- PdLaSb (space group No. 216), on the lattice of ErPdSb: HSE06 lowest optical-branch frequency at the BZ center (negative for an imaginary mode) 151.3 cm-1